gaseous V(NtBu)F3⁺, doublet, cation of: (tert-butylimido)trifluorovanadium / ωB97X-D3(BJ) (remark: the ion is at best metastable) / Hirshfeld atomic charge of V: 0.81 e / Hirshfeld charge of the tert-butylimido group: 0.56 e / min. signed Hirshfeld charge on one F atom: -0.14 e / most positive Hirshfeld charge on a single F atom: -0.11 e / V Hirshfeld spin population: -0.51 / net spin on the NC(CH₃)₃ ligand by Hirshfeld partitioning: 1.51